Computed values

TM predicts that substitutional Cu on the Ru site in FeSi-type GeRu (1 in 16) has a calculated gap between filled and empty levels of 0.000 eV.
HSE06 predicts that substitutional Br on the Se site in AlCu2GaSe4 [I-42m] (1 in 16) has a calculated gap between filled and empty levels of 0.000 eV.
PBEsol predicts that Se substituting for Te (next to 2 In, 1 La and 3 Sr) in Sr2LaInTe4 [P2/m] (1 in 16) has a calculated gap between filled and empty levels of 0.000 eV.
HISS gives substitutional Gd on the La site in La2O2Pd [I4/mmm] (1 in 10) a calculated gap between filled and empty levels of 0.000 eV.
r²SCAN predicts that substitutional Ti on the Lu site (site 2 of 3) in LuO3Y [Cm] (1 in 6) has a calculated gap between filled and empty levels of 0.849 eV.
LDA gives substitutional Ge on the Bi site (site 3 of 3) in Bi3InTe6 [Cm] (1 in 9) a calculated gap between filled and empty levels of 0.000 eV.
PBEsol gives the neutral Ge vacancy (site 2 of 3) in Ge7Si4Sn3 [R3] (28-atom cell) (remark: doubtful: a label or description may not fit the structure that was computed) a calculated gap between filled and empty levels of 0.000 eV.
PBE0 gives substitutional Ir on the W site in scheelite strontium tungsten oxide (1 in 4) a calculated gap between filled and empty levels of 2.542 eV, a net spin moment of the cell of 1 μB and a largest spin moment on one atom of 0.338 μB.
r²SCAN predicts that palladium ditelluride [Pa-3] has a calculated gap between filled and empty levels of 0.000 eV.
PBEsol predicts that Bi substituting for Sn (site 2 of 3) in Pb2Sn3HgS6 [P1] (1 in 9) has a calculated gap between filled and empty levels of 0.000 eV.
DD-RSH-CAM gives Ti substituting for Lu in LaLuO3 [Pnma] (1 in 8) a calculated gap between filled and empty levels of 5.084 eV, a net spin moment of the cell of 1 μB and a largest spin moment on one atom of 0.788 μB.
HSE06 gives substitutional Zn on the Ge site in Cu2GeO4 [C2/c] (1 in 4) a calculated gap between filled and empty levels of 0.469 eV, a net spin moment of the cell of 2 μB and a largest spin moment on one atom of 0.755 μB.
vdW-DF-C09 predicts that InN3Ti4 [P6_3/mmc] has a calculated gap between filled and empty levels of 0.000 eV.
HSE06+D3(BJ) predicts that S substituting for As in Hg3As2Cl2 [P-1] (1 in 10) has a calculated gap between filled and empty levels of 0.000 eV.
HSE06 gives GePdRuSi [Pmn2_1] a calculated gap between filled and empty levels of 0.036 eV.
HSE06 gives substitutional As on the Te site (next to 2 Pb and 4 Sn) in PbSn3Te4 [Cmmm] (1 in 16) a calculated gap between filled and empty levels of 0.000 eV.
PBEsol gives substitutional Mo on the Hg site in cinnabar mercury(II) telluride (1 in 12) a calculated gap between filled and empty levels of 0.000 eV.
LDA predicts that substitutional Bi on the Se site (site 2 of 3) in Cd3SSe3Zn [P3m1] (1 in 12) (remark: doubtful: the moment doesn't fit the electron count, so bands are partly filled on this k-mesh) has a calculated gap between filled and empty levels of 0.000 eV.
HSE06+D3(BJ) gives Bi substituting for Sn in ZrSnS2Se2 [P-1] (1 in 4) a calculated gap between filled and empty levels of 0.000 eV.
r2SCAN+D3(BJ) predicts that the neutral Sn vacancy (site 1 of 2) in Se10Sn4Ti [P-3m1] (45-atom cell) (remark: doubtful: the cell's symmetry or starting geometry may have kept it from a lower structure) has a calculated gap between filled and empty levels of 0.000 eV.
DD-RSH-CAM gives substitutional H on the O site in gamma-magnesium orthogermanate (1 in 32) a calculated gap between filled and empty levels of 3.506 eV, a net spin moment of the cell of 1 μB and a largest spin moment on one atom of 0.348 μB.
r2SCAN+D3(BJ)-ATM predicts that LuScO2 [R-3m] (remark: doubtful: the k-points may have missed a band edge, or a crossing of bands) has a calculated gap between filled and empty levels of 0.100 eV.
LDA gives substitutional Bi on the Se site (site 4 of 6) in Hf3S2Se6Ti [P3m1] (1 in 18) a calculated gap between filled and empty levels of 0.000 eV.
ωB97X gives a neutral Sb-on-S antisite (next to 2 Sb and 1 Y) in K2YSbS4 [P2/m] (32-atom cell) (remark: doubtful) a calculated gap between filled and empty levels of 4.464 eV.
LDA gives Te substituting for I (site 1 of 2) in CoI3 [C2/m] (1 in 24) a calculated gap between filled and empty levels of 0.165 eV and a calculated widest gap near the Fermi level of 0.221 eV.
PBEsol gives substitutional C on the Ge site (site 3 of 3) in Ge5SnTe6 [Pm] (1 in 10) a calculated gap between filled and empty levels of 0.136 eV.
HSE06 predicts that substitutional C on the N site (site 2 of 4) in InN6Sc5 [Pmmm] (1 in 12) has a calculated gap between filled and empty levels of 0.000 eV.
PBEsol gives Ge substituting for P in KNbP2O8 [C2/c] (1 in 8) a calculated gap between filled and empty levels of 0.854 eV.
HSE06 gives substitutional B on the P site in tantalum monophosphide [I4_1md] (1 in 18) a calculated gap between filled and empty levels of 0.000 eV.
PBEsol gives the neutral Ga vacancy in Ba2GaPSn [P-1] (30-atom cell) a calculated gap between filled and empty levels of 0.000 eV.
HSE06 gives substitutional Bi on the Pt site (site 4 of 4) in a sheet of Pt4S3Se5 (8.33% Bi) a calculated gap between filled and empty levels of 0.726 eV, a net spin moment of the cell of 1 μB and a largest spin moment on one atom of 0.149 μB.
r²SCAN gives substitutional Pd on the Cu site in stannite copper cadmium tin selenide (10% Pd) a calculated gap between filled and empty levels of 0.000 eV.